First-principles data

A surface Ru atom (bonded to 9 Ru, and to Mo of the adsorbate; 1.1 Å below the adsorbate-free surface's top heavy atom) beside intact adsorbed Mo(C6H6)2 on Ru(0001) with a quarter monolayer of atomic oxygen adsorbed at hcp hollows in a (2×2) arrangement (coverage 0.99 per nm²) was studied in r²SCAN on r²SCAN+rVV10 geometries (remark: partly dissociated, with a bond stretched by over 18%; at best metastable, as a reacted form is lower; a bond of the surface opens), where its Bader charge of Ru (ground state) equals -0.18 e and its Bader charge of Ru (with the core hole, counting its charge) equals -0.48 e.
A surface Ru atom (bonded to 6 Al and 4 Ru, and to 2 C of the adsorbate; 0.1 Å above the adsorbate-free surface's top heavy atom; one of 2 alike) beside intact adsorbed Pt(MeCp)Me3 on bare RuAl (110) substrate (coverage 1.00 per nm²) was studied in r²SCAN on r²SCAN+rVV10 geometries (remark: partly dissociated, with a bond stretched by over 18%; at best metastable, as a reacted form is lower), where its Bader charge of Ru (ground state) equals -1.51 e and its Bader charge of Ru (with the core hole, counting its charge) equals -1.43 e.